formula & symmetry & theory & surface energy [J/m2] \\
\hline
orthorhombic Zn$_3$HgSi$_4$As$_8$(110) & P222$_1$ & r2SCAN & 0.7 \\